[r2SCAN meta-GGA] Al2NP [#160]: volume per atom = 15.0 Å^3/atom
[DFT (PBEsol)] Cu4Si2SeSTe4 [#8]: volume per atom = 22.9 Å^3/atom
[PBEsol+DMFT] Co5Mn3 [#25]: largest long-lived d-shell local moment in the paramagnetic state = 0.609 μB, largest unscreened (instantaneous) d-shell local moment = 2.155 μB, quasiparticle mass renormalisation = 1.636
[DFT (PBEsol)] Pb5Sn2Se7 [Immm], Immm order with 43% unlike pairs: volume per atom = 27.8 Å^3/atom